Calculated properties

Crystal	Space group	Functional	Result
Hf₃PuCe₂N₆	C2/m	DFT-r2SCAN	mean Bader charge (Ce) 1.46 e; mean Bader charge (Pu) 1.39 e; mean Bader charge (Hf) 2.25 e; mean Bader charge (N) -1.85 e
NiCoFe₁₄	Cmmm	DFT-r2SCAN	states at the Fermi level 0.52 per eV per atom
Li2CaPbF8	I-4	r2SCAN shifted to the HSE06 gap	refractive index at 589 nm (across c) 1.55; refractive index at 589 nm (along c) 1.58
Ir₂Rh₃Ca₂B₄	Fmmm	DFT-r2SCAN	resistivity times mean free path along worst axis 25.5 ×10⁻¹⁶ Ω m²